First-principles data

[r2SCAN] WSi2 [I4/mmm], Sb hopping between interstitial positions: Sb magnetic moment in the lowest-energy configuration = 0 μ_B, relaxation volume Ω_rel of the lowest-energy state = 28.9 Å³, d_min(Sb-W) in the lowest-energy configuration = 2.69 Å, d_min(Sb-Si) in the lowest-energy configuration = 2.74 Å